First-principles data

| Formula | Space group | Functional | Remark | Mixing energy relative to MgTe and ZnTe in the F-43m structure [meV/atom] |
|---|---|---|---|---|
| MgZnTe2 | P-4m2 | DFT (PBEsol) | doubtful: it includes the strain energy of another functional's geometry | 19.79 |